First-principles data

Task: estimate the LAK result for wurtzite indium nitride (P6_3mc) (+0.75% biaxial strain in the (0001) plane).
Answer: energy relative to the unstrained cell 1.220 meV/atom and mean in-plane stress, positive in tension 1.740 GPa